Calculated properties

- W2MoS3Se3 (space group Cm), two-dimensional (2D) nanosheet, 2-layer: PBE+D3(BJ) reciprocal of the direction-averaged inverse hole effective mass 1.118 m0